Task: estimate the HSEsol result for Ru2P2SeS (space group Pc) (2 + 2 superlattice).
Answer: computed energy band gap 1.11 eV

Task: estimate the HSE06 result for TaTeSe3 (space group Ama2).
Answer: computed energy band gap 0.00 eV

Task: estimate the mBJ result for the strontium gold arsenide SrAuAs (space group P6_3/mmc).
Answer: computed energy band gap 0.00 eV

Task: estimate the HSE06 result for the zirconium titanium silicide ZrTiSi (space group Pma2) (2/2 superlattice).
Answer: computed energy band gap 0.00 eV

Q: What does BLYP give for Zn2Sn2Ge2P2BiAs (space group P1) (1 + 1 superlattice)?
A: The computed energy band gap is 0.00 eV.

Q: What does HSE06 give for K4Ge4As2SbP (space group Cm)?
A: The computed energy band gap is 0.85 eV.

Task: estimate the revPBE0 result for ZrSnGe2O8 (space group Cmmm) (1/1 superlattice).
Answer: computed energy band gap 4.55 eV

Task: estimate the LDA (VWN) result for Pt2B (space group P4/mmm).
Answer: computed energy band gap 0.00 eV

Task: estimate the LC-ωPBE+SOC result for the lead cadmium sulfide Pb2CdS3 (space group Immm).
Answer: computed energy band gap 4.68 eV

Q: What does r2SCAN+rVV10 give for MoWRhCo intermetallic (space group Pmmm) (1/1 superlattice)?
A: The computed energy band gap is 0.00 eV.

Q: What does r2SCAN+D3(BJ) give for a sheet of TaS2?
A: The computed energy band gap is 0.00 eV.

Task: estimate the HSE06 result for a sheet of CaTlSCl.
Answer: computed energy band gap 3.65 eV

Q: What does RS-DDH give for Ca2PN3 (space group Cmc2_1)?
A: The computed energy band gap is 4.04 eV.

Q: What does SCAN+rVV10 give for CdI2-type hafnium ditelluride?
A: The computed energy band gap is 0.00 eV.

Q: What does BEEF-vdW give for a sheet of SnAsSe3 (2L, θ = 180°, Se aligned over a deeper Se atom)?
A: The computed energy band gap is 0.00 eV.

Task: estimate the HSE12 result for the titanium thallium indium nitride Ti6TlInN2 (space group P4/mmm) (1/1 superlattice).
Answer: computed energy band gap 0.00 eV

Task: estimate the HSE06+D3 result for a sheet of NiO2 (two layers, parallel, O over a deeper O).
Answer: computed energy band gap 2.88 eV

Q: What does r2SCAN give for Fe2Ga intermetallic (space group P-3m1)?
A: The computed energy band gap is 0.00 eV.

Q: What does LDA give for a sheet of Ni3GeTe2 (double layer, interlayer rotation 180°, Te–Te eclipsed across the interface)?
A: The computed energy band gap is 0.00 eV.

Task: estimate the HSE06 result for Pb2Sn2TeSSe2 (space group Cm) (2/2 superlattice).
Answer: computed energy band gap 0.78 eV

Task: estimate the HSE06@PBE result for barium hydride iodide (space group P4/nmm).
Answer: computed energy band gap 3.64 eV

Task: estimate the DD-RSH-CAM result for SrSbO2Cl (space group P21/m).
Answer: computed energy band gap 5.67 eV

Q: What does r2SCAN give for CsRbZn2SbP (space group P3m1) (1 + 1 superlattice) (remark: doubtful: the gap is so narrow that the bands may be crossed or inverted)?
A: The computed energy band gap is 0.02 eV.

Q: What does r2SCAN give for the zinc carbide Zn2C (space group Fm-3m) (remark: doubtful: the gap is so narrow that the bands may be crossed or inverted)?
A: The computed energy band gap is 0.14 eV.